Task: estimate the r2SCAN result for Ti3Ag2 in I4/mmm.
Answer: modulus of rigidity (G) 35.6 GPa, modulus of elasticity in tension 96.9 GPa, transverse contraction ratio 0.36, density 6.96 g cm⁻³, bulk modulus (K) 118 GPa and elastic anisotropy (universal index) 2.8